First-principles data

When a single Rh adatom on 0.25 ML N/Rh(111) is calculated with transition-state theory on r2SCAN+rVV10 (remark: not checked against measurements; the slab's magnetism may be an artefact; the added element's arrangement is assumed; the prefactor is assumed, and may be tenfold off), the hopping rate per path in the easiest direction at 25 °C is 0.47 s⁻¹, the hopping rate per path in the easiest direction at 100 °C is 260 s⁻¹, the hopping rate per path in the easiest direction at 250 °C is 360000 s⁻¹ and the hopping rate per path in the easiest direction at 400 °C is 2.2e+07 s⁻¹.

We ran transition-state theory on RPBE with r2SCAN+rVV10's prefactor on a single Fe adatom on the Au(100) surface (remark: the same calculation in r2SCAN+rVV10 missed its lab check on barriers) and found that its hopping rate per path in the easiest direction at 25 °C is 0.00010 s⁻¹, its hopping rate per path in the easiest direction at 100 °C is 0.24 s⁻¹, its hopping rate per path in the easiest direction at 250 °C is 1600 s⁻¹ and its hopping rate per path in the easiest direction at 400 °C is 220000 s⁻¹.